Computed values

- bare Mo(110), surface Mo atom (bonded to 10 Mo, and to Cl of the adsorbate; 0.1 Å above the adsorbate-free surface's top heavy atom; one of 2 alike) beside intact adsorbed SiMeCl3, coverage 0.89 per nm²: r2SCAN+rVV10 (remark: at best metastable, as a reacted form is lower) shortest Mo-Mo bond distance 2.70 Å, max. Mo-Mo bond distance 3.16 Å, surface–adsorbate Mo–Cl bond length 2.72 Å